a free-standing rutile (P42/mnm) TiO₂(110) slab with 6 cation layers (2×1 cell, bare, doped with 2 In for Ti and 1 O vacancy per 38 Å² cell, dopants in the second cation layer) was studied in one-shot HSE06 on r2SCAN+rVV10 orbitals and geometries (remark: the same calculation in r2SCAN+rVV10 missed its lab check), where its In segregation energy relative to the film centre, negative when favourable equals -0.162 eV per In.

Within binary-encounter-Bethe (BEB) theory on G0W0 levels//ωB97X-D3(BJ), gaseous Al(NMe3) (name: (trimethylamine)aluminium) (remark: not checked against measurements) is found to have an incident electron energy at maximum ionization cross section of 58 eV.

Within r2SCAN+rVV10, the etch step (*N)SiF3 + HF(g) → *NH + SiF4(g) (HF breaking the last Si-N back bond, with a neighbouring group of the surface as the proton's relay; once the site has reacted with 2 HF) on amorphous Si3N4 with 4.3 NH2 and 4.3 NH per nm² (at the Si that starts bonded to F at 1.58, F at 1.58, F at 1.58 and N at 1.67 Å, whose 1.67 Å bond breaks, 1.16 nm² cell) (remark: this method missed its lab check on barriers; a higher saddle may lie on the way; its edge-sharing tetrahedra may be unusually reactive; one patch of a glass that a learned potential made; one site of one small amorphous model; the surface is metastable, as it has a lower form) is found to have an activation barrier from an intermediate of 2.58 eV and a barrier height relative to the separated reactants of 1.54 eV.

Mn-doped Si₃Ge (P-4m2, 6.25% of Ge sites substituted, 7.5×10²⁰ cm⁻³) (ordered alloy, periodic array of neutral dopants, at the undoped r2SCAN lattice, no spin-orbit coupling) was studied in TASK on r2SCAN geometries (remark: not checked against measurements; its carriers are neither clearly free nor bound; the valence band edge is ill-defined), where its theoretical mean energy of the majority-spin in-gap impurity band above the valence band maximum equals 0.34 eV, its theoretical low-energy edge of the spin-majority impurity band (IB) in the forbidden gap, measured from the VB top equals 0.12 eV, its theoretical majority-spin in-gap impurity band maximum above the valence band edge equals 0.65 eV, its degree of filling of the spin-majority impurity band in the forbidden gap equals 3 %, its degree of localisation on Mn of the majority-spin impurity band in the gap equals 24 % and its proportion of the impurity-induced majority-spin gap states on the manganese atom's nearest neighbours equals 25 %.

A surface Ti atom (bonded to 8 Si, and to Cl of the adsorbate; 0.1 Å above the adsorbate-free surface's top heavy atom; one of 2 alike) beside reacted SOCl2 (split into S (on Si and Ti), O (on Si and Ti) and 2 × Cl (on Ti)) on clean (001) face of TiSi₂ in the C54 structure (coverage 0.64 per nm²) was studied in RPBE ΔSCF on r2SCAN+rVV10 geometries (remark: its lab check passed, but had no case like this; the thin slab distorts; the surface is metastable, as it has a lower form; other products may be lower), where its Ti 2p3/2 binding energy shift relative to the substrate peak equals 0.80 eV.

An O atom (bonded to 4 In; 3.47 Å from the defect) at interstitial H (charge +1; as a hydroxyl; nearest metals In at 2.4 Å, In at 2.6 Å, In at 2.7 Å, In at 2.8 Å and In at 3.1 Å) in non-crystalline In–Ga–Zn oxide with [In]:[Ga]:[Zn] = 10:1:1 was studied in LAK on r2SCAN geometries (remark: such values missed their lab check; a learned potential made the glass; the sign means little, as η is near 1), where its ¹⁷O quadrupole coupling C_Q (eQV_zz/h) equals -1.24 MHz.

Within HSE06, a nearest-neighbor Sc_Ga–Mn_Ga pair in GaN (charge -1, spin 5/2, about Cs symmetry, nucleus: Ga with 4 N at 1.90 to 1.96 Å, 3.18 Å from the atom with the most spin, mean of 2 alike) (remark: the isotropic part lacks core polarization) is found to have a smallest-magnitude principal value of the ⁶⁹Ga hyperfine tensor of 7.19 MHz, a middle principal value of A(⁶⁹Ga) by magnitude of 8.05 MHz and a largest-magnitude principal value of the ⁶⁹Ga hyperfine tensor of 9.28 MHz.

interstitial F in the subsurface of Si/Ti-terminated Ti₅Si₃(0001) (2.1 F atoms/nm², most stable site up to 2.15 Å deep) was studied in rev-vdW-DF2 (remark: not fully relaxed), where its z(F) − z(top atoms of clean surface) equals -1.29 angstrom, its nearest-neighbor F–Ti distance equals 2.23 angstrom and its Bader charge on F equals -0.88 e.

Within r2SCAN+rVV10, the ligand transfer F* + TiCl4 → Cl* + TiFCl3, which hands Cl to a top Zr atom (originally bonded to 5 F and 3 O; already with 2 Cl in place of as many F) on fluorinated monoclinic ZrO₂(1̄11) surface at a F coverage of 18.0 nm⁻² (1.33 nm² cell) (remark: other bonds change too; the saddle covers only part of the step; the starting surface has a lower form; the surface is metastable, as it has a lower form) is found to have a transition-state Bader charge of the reacting F atom of -0.77 e, a transition-state Bader charge of the reacting Ti atom of 2.12 e and a transition-state Bader charge of the reacting Cl atom of -0.61 e.

Within r2SCAN+rVV10, Zn/Ti co-doped zinc-blende Al₀.₆₇Sc₀.₃₃N (8.33% Zn and 8.33% Ti, as fractions of cation sites) (stress-free, one quasi-random Al24Sc16Ti4Zn4N48 cell) is found to have an average Bader charge of Al of 2.48 e, an average Bader charge of Sc of 1.86 e, an average Bader charge of Zn of 1.05 e, an average Bader charge of Ti of 2.01 e and an average Bader charge of N of -2.12 e.

Within PBEsol, SnO₂ [P4₂/mnm] (rutile-type structure, in tension along [100], other stresses relaxed) (remark: not checked against measurements; in r2SCAN an instability sets in before the peak) is found to have an engineering tensile strain at peak stress of 27.5 %.

Within HSE06, a nearest-neighbor P_Si–P_Si pair in HfSiO₄ [I4₁/amd] (charge +1, spin 1/2, about C1 symmetry, nucleus: O with 1 P at 1.68 Å and 2 Hf at 2.11 to 2.19 Å, 1.68 Å from the atom with the most spin) (remark: this charge is never the stable one) is found to have an isotropic hyperfine parameter a for ¹⁷O of -152 MHz, an electron–nuclear dipolar coupling constant T for ¹⁷O (A∥ = A_iso + 2T) of -27.6 MHz, an electric quadrupole interaction constant eQV_zz/h of O-17 of -4.25 MHz, an electric field gradient asymmetry parameter of 0.61, a site spin magnetisation (Voronoi-cell integration) of 0.173 electrons and a s-projected spin magnetization within the atom's PAW sphere of 0.017 electrons.

A nearest-neighbor Si_Hf–N_O pair in ordered Hf₀.₅Zr₀.₅O₂ [Pc] (polar orthorhombic phase, Hf and Zr in alternate (001) planes, charge 0, spin 1/2, on the O site with 2 Hf and 1 Zr at a mean 2.11 Å, about C1 symmetry, nucleus: O with 2 Zr at 2.01 to 2.15 Å and 1 Hf at 2.17 Å, 2.91 Å from the atom with the most spin) was studied in r2SCAN on HSE06 geometries (remark: this charge is never the stable one), where its site spin magnetisation (Voronoi-cell integration) equals 0.016 electrons.

Within r2SCAN, tetragonal (P42/nmc) ZrO2 with Ca on 6.25% of the cation sites and Ta on 12.5% of the cation sites (stress-free, one quasi-random Zr26Ta4Ca2O64 cell) (remark: not checked against measurements; the tetragonal cell is distorted, and is tetragonal only on average; the cell is held, and may deform if free) is found to have a mean optical dielectric constant of 4.95.

A Hf atom (bonded to 6 O at 1.99 to 2.23 Å; 4.7 Å from the defect's centre; 1.6 Å into the amorphous HfO2 from the interface) at an O vacancy with added H (charge +3; 1.2 Å into the amorphous HfO2 from the interface) in a stack of all-amorphous HfO₂-on-Al₂O₃ stack was studied in HSE06 ΔSCF (remark: atoms' shifts narrowly missed their lab check; one small model of the interface; includes a wider rearrangement of the stack; atoms move off their sites; the passivant doesn't stay bonded at the defect; the frozen core made Hf's shifts 21% too large in test molecules), where its defect-induced shift in the Hf 4f binding energy of the same atom equals 0.22 eV.

An O atom (neighbours Ga at 1.96 Å (which has 5 O), In at 2.15 Å (5 O), In at 2.21 Å (4 O), In at 2.31 Å (6 O); 2.65 Å from the defect) at an O vacancy holding one H (charge +1; as H on metal; the missing O was bonded to 2 In and 1 Ga; nearest metals Ga at 1.7 Å, In at 2.2 Å, In at 2.3 Å, In at 3.6 Å and In at 3.7 Å) in indium gallium oxide (amorphous, 1 In per 1 Ga) was studied in LAK on r2SCAN geometries (remark: such values missed their lab check; a learned potential made the glass), where its ¹⁷O quadrupole coupling C_Q (eQV_zz/h) equals -2.57 MHz and its quadrupolar asymmetry parameter η_Q equals 0.74.

The reaction W-O + H2O → W-OH + H-O of one molecule with one W-O bond in amorphous WO3 (at one 1.76 Å bond picked for a low transition state, with the attacked W bonded to 5 O, and the leaving O to 2 W at an angle of 126° to the bond) was studied in r2SCAN+rVV10 (remark: barely checked against measurements; a learned potential made the glass; other bonds change too; its cells are open ones, with large voids; probably about 0.2 eV too low, to judge by coupled cluster on molecules; the search is unsure in glasses with a metal), where its relative TS energy ΔE_TS (w.r.t. the gas-phase reactant and guest-free glass) equals -0.41 eV and its barrier height from the molecule's lowest-energy configuration adjacent to the bond equals 0.38 eV.

Al migration by the vacancy mechanism in VN [P-6m2] (starting from Al on N's site and a vacancy of N, whose lowest pair has Al moved to V's site) was studied in PBEsol on r2SCAN geometries (remark: the same calculation in r2SCAN missed its lab check; a structure wasn't relaxed in its final electronic state; an upper bound), where its activation energy of diffusion at a fixed vacancy concentration equals 2.29 eV.

An O atom (bonded to 2 In and 1 Ga; 2.73 Å from the defect) at an O vacancy (charge 0; the missing O was bonded to 2 Ga and 1 Zn; nearest metals Ga at 1.5 Å, Ga at 1.5 Å, Zn at 2.0 Å, Ga at 2.9 Å and Zn at 3.5 Å) in amorphous In-Ga-Zn oxide (In:Ga:Zn = 1:3:2) was studied in r2SCAN (remark: such values missed their lab check; a learned potential made the glass), where its ¹⁷O quadrupole coupling C_Q (eQV_zz/h) equals 4.24 MHz and its quadrupolar asymmetry parameter η_Q equals 0.69.

Within PBEsol, a single Co adatom on one layer of pseudomorphic Ru on Ir(111) (remark: the same calculation in r2SCAN+rVV10 missed its lab check on metal adatoms; the added element's arrangement is assumed) is found to have a ΔE_ads from the free atom (negative = exothermic) of -5.090 eV.

A gain peak (mostly the rock of CH3 bonded to C) in the infrared difference spectrum (after less before, reacting groups only, field normal to the surface, 20 cm-1 line width) of the step O-H* + Hf(OiPr)4 → O-Hf(OiPr)3* + iPrOH on α-cristobalite SiO2(101) with 4.9 single silanols per nm² (1.6 nm² cell) was studied in r2SCAN+rVV10 (remark: not checked against measurements; the product may have lower forms), where its ΔI_IR gained per cell (equal-height single line) equals 12 km/mol.

Within binary-encounter-Bethe (BEB) theory on G0W0 levels//ωB97X-D3(BJ), gaseous SnMe3F (name: fluorotrimethyltin) (remark: not checked against measurements) is found to have a total cross section for ionization by electron impact at 100 eV of 14.0 Å², a total cross section for ionization by electron impact at 200 eV of 11.1 Å², a total cross section for ionization by electron impact at 500 eV of 6.54 Å² and a total cross section for ionization by electron impact at 1000 eV of 3.97 Å².

Al at the Σ3 (112)[1-10] symmetric tilt grain boundary in bcc W (most stable site, one solute atom per 0.74 nm²) was studied in r2SCAN, where its minimum Al-W distance from the solute equals 2.71 angstrom, its Bader charge of the Al solute equals 1.54 e and its Al solute Voronoi volume equals 16.3 Å³.

the reaction SiH3CH3* → CH3* + SiH3* on Ni/Si-terminated NiSi(111) precovered with 1.9 dmap per nm² (1.54 nm² cell, dmap: 1-dimethylamino-2-propoxide) was studied in RPBE//rev-vdW-DF2 (remark: the layer has a lower arrangement that the search missed; a lower path, on which other bonds change too, may exist; the clean surface was searched harder than the layer; the clean surface's cell may differ in width), where its TS energy shift, covered minus clean surface, gas-referenced equals 1.19 eV.

Within r2SCAN+rVV10//rev-vdW-DF2, Co(acac)2 adsorbed on Si-terminated CoSi2(111) precovered with 2.7 acac per nm² (1.49 nm² cell, acac: acetylacetonate) (remark: the same calculation in rev-vdW-DF2 missed its lab check on clean surfaces; an adsorbed state may be short-lived; the search may have missed a lower arrangement of the layer; may be bound too weakly, as this method favours another spin) is found to have a chemisorption or physisorption energy (negative if bound) of -0.68 eV.

The reaction I* + H* → HI(g) (recombinative desorption) at neighbouring atoms of two dimers in one row (Ge-I and Ge-H) on otherwise clean Ge(001)-2×1 (2.56 nm² cell) was studied in rev-vdW-DF2//r2SCAN+rVV10 (remark: not checked against measurements), where its reaction energy including product desorption equals 1.76 eV.

Within r2SCAN ΔSCF on r2SCAN+rVV10 geometries, a surface Al atom (bonded to 3 N, and to F of the adsorbate; 0.8 Å below the adsorbate-free surface's top heavy atom; one of 3 alike) beside reacted F2 (split into 2 × F (on Al)) on bare AlN(101̄0) surface (coverage 1.08 per nm²) (remark: its lab check passed, but had no case like this; its calibration, in a metal, may not carry over; other products may be lower) is found to have an Al 2p3/2 BE (vs. E_vac of the adsorbate-free surface, one-point calibration to experiment) of 78.17 eV.

Within r2SCAN+rVV10, the etch step (*Si)2SiBr2 + HBr(g) → (*Si)SiBr3 + *SiH (HBr breaking the Si-Si back bond; once the site has reacted with 1 HBr) on hydrogen-terminated silicon (111) with one Si-H bond per top-layer atom (1.15 nm² cell) (remark: its k-points omit Γ, so the gap may be too wide) is found to have an E_HOMO (slab, before reaction, vs. vacuum) of -5.39 eV and a pre-reaction lowest unoccupied energy level of the slab with respect to vacuum of -3.91 eV.

Within optB88-vdW//rev-vdW-DF2, the reaction SiI3N(CH3)2* → N(CH3)2* + SiI3* on Sc/Si-terminated ScSi(010) (axes c < a < b) (remark: the same calculation in rev-vdW-DF2 missed its lab check; it probably has a faster way to split; only an estimate, as no saddle converged; a reactant or product has no intact minimum) is found to have a transition-state energy relative to the gas-phase reactant of -1.46 eV.

Within optB88-vdW//rev-vdW-DF2, the surface reaction MoBr₄_ads → MoBr₃_ads + Br_ads on Mo(110) with 14.3 × 10¹⁴ cm⁻² of preadsorbed Al (1.12 nm² cell) (remark: the same calculation in rev-vdW-DF2 missed its lab check on clean surfaces' barriers; the clean surface's value is doubtful) is found to have a TS energy shift, covered minus clean surface, gas-referenced of 2.70 eV.

A Zn atom (bonded to 4 O; 1.57 Å from the defect) at an O vacancy (charge 0; the missing O was bonded to 1 In and 2 Zn; nearest metals Zn at 1.6 Å, In at 1.6 Å, Zn at 1.9 Å, Ga at 3.4 Å and Ga at 3.6 Å) in amorphous In-Ga-Zn oxide (In:Ga:Zn = 1:2:1) was studied in LAK on r2SCAN geometries (remark: such values missed their lab check; a learned potential made the glass), where its ⁶⁷Zn quadrupole coupling C_Q (eQV_zz/h) equals 23.2 MHz.

Within RPBE at r2SCAN's lattice, a nearest-neighbor Hᵢ–Cᵢ pair in C [Fd3̄m] (charge 0, Cs symmetry) is found to have a C-H bond distance at the defect site of 1.021 angstrom.